Simulation summary

freestanding (001)-oriented HfO2 thin film 6 cation layers thick, cut from the ferroelectric orthorhombic Pca2_1 phase, 1 × (2 F in place of one O) on each side of the 26 Å² cell, polar c-axis, sides named by the as-cut polarization direction by r2SCAN+rVV10 (remark: not checked against measurements; the film left that phase as it relaxed, and what it became depends on the search; the k-mesh can miss a band edge) => ionisation energy of the positively polarised face 7.70 eV, VBM depth below the vacuum level of the negative polar face 7.84 eV, electron affinity (positive polarization face) 3.39 eV, E_vac − E_CBM at the negative polar face 3.52 eV, calculated band gap Eg (counting any surface states) 4.3 eV
free-standing ZrO2(111) (cubic P-43m parent phase, thickness of 5 cation layers), at -6% biaxial strain, bare, held to its symmetry by r2SCAN+rVV10 (remark: the same calculation in HSE06 missed its lab check; keeps its phase only while its symmetry is held; the k-mesh can miss a band edge) => IE from the bulk valence band edge (P⁺ face) 7.60 eV, ionization energy from the bulk VBM at the negative polar surface 7.78 eV
freestanding (111)-oriented Hf0.5Zr0.5O2 thin film 4 cation layers thick, cut from the ferroelectric orthorhombic Pca2_1 phase, P ∥ c, alt. Hf/Zr planes, 1×2 cell, 1 O²⁻ per 91 Å² relocated from (−) face to (+) face by r2SCAN+rVV10 (remark: the same calculation in HSE06 missed its lab check; the k-mesh can miss a band edge) => IE from the bulk valence band edge (P⁺ face) 7.32 eV, ionization energy from the bulk VBM at the negative polar surface 7.14 eV